DFT results

α-cristobalite SiO<sub>2</sub>(101) slab bearing 4.9 single silanols (≡Si-OH) per square nanometer of surface, band of the rock of CH3 bonded to Si (mixed with the antisymmetric Si-C stretch of CH3 bonded to Si; motion of the slab's own bonds; the 3rd highest in wavenumber of 3 such; 2 modes per cell) at the reacting site before the step O-SiMe3* + SiH(NMe2)3 → O-SiH(NMe2)2* + SiMe3(NMe2) (earlier: SiMe3(NMe2) binds at O-H and loses NMe2 as HNMe2), simulation cell of 1.6 nm² by PBEsol (remark: not checked against measurements; less sure, as it couples to atoms that were held) => infrared intensity (per cell, field normal to the surface) 0.1 km/mol